KTaMoO6 in P3 was studied in HSE06, where its calculated E_g^dir equals 4.66 eV, its calculated E_g^SOC equals 4.62 eV and its calculated smallest same-k valence-to-conduction gap with SOC equals 4.62 eV. Within HSE06, As2SeS2 in P21/c is found to have a calculated E_g^dir of 1.92 eV and a calculated E_g^SOC of 1.79 eV. In the lab, As2SeS2 (amorphous) shows an optical gap of 2.1 eV. Na6PoO6 in R-3 was studied in HSE06, where its calculated E_g^dir equals 2.91 eV, its calculated E_g^SOC equals 2.82 eV and its calculated smallest same-k valence-to-conduction gap with SOC equals 2.93 eV. Within r²SCAN, Fr2RbRuF6 in Fm-3m is found to have a calculated E_g^dir of 0.81 eV and a calculated E_g^SOC of 0.79 eV. Within HSE06, Gd2MoO3(SeO3)3 in P-1 is found to have a calculated E_g^dir of 4.27 eV. Within HSE06, Li2PaUN4 in I-4m2 is found to have a calculated E_g^dir of 2.55 eV. Fr2AgAlCl6 in Fm-3m was studied in HSE06, where its calculated E_g^dir equals 3.74 eV, its calculated E_g^SOC equals 3.72 eV and its calculated smallest same-k valence-to-conduction gap with SOC equals 3.72 eV. Within HSE06, AgPt2Se4 in P2/m is found to have a calculated E_g^dir of 1.10 eV, a calculated E_g^SOC of 0.69 eV and a calculated smallest same-k valence-to-conduction gap with SOC of 1.11 eV. Within HSE06, SrPb2NpO8 in Cmmm is found to have a calculated E_g^dir of 2.14 eV. C15H14N2OS2 in P-1 was studied in HSE06, where its calculated E_g^dir equals 2.95 eV and its calculated E_g^SOC equals 2.95 eV. Sc2O2S in P63/mmc was studied in GW (G0W0 from r2SCAN), where its calculated E_g^dir equals 4.33 eV, its quasiparticle renormalization factor Z at the VBM equals 0.78 and its quasiparticle weight at the conduction band minimum equals 0.78. Within r²SCAN, neodymium heptatantalate in P-6c2 (remark: 4f levels left out) is found to have a calculated E_g^dir of 3.74 eV, a calculated E_g^SOC of 3.58 eV and a calculated smallest same-k valence-to-conduction gap with SOC of 3.60 eV.